First-principles data

amorphous InGaZnO4 of low density (5.24 g/cm³), Zn atom (bonded to 4 O; 2.82 Å from the defect) at interstitial H (charge -1; as a hydroxyl; nearest metals In at 2.4 Å, In at 2.5 Å, Zn at 2.6 Å, Zn at 2.8 Å and Ga at 3.1 Å) by r²SCAN (remark: not checked against measurements; a learned potential made the glass; metals trap two of the electrons, and in HSE06 such forms are almost never as stable as charge +1; includes a lasting rearrangement of the glass; without the cell's charged background, about 0.2 eV higher per unit of positive charge; with the core hole its sign may differ) → initial-state Zn 1s core-level binding energy shift relative to the Zn average in the defect-free film 0.05 eV, initial-state Zn 1s core-level binding energy shift relative to the same atom in the defect-free structure 0.11 eV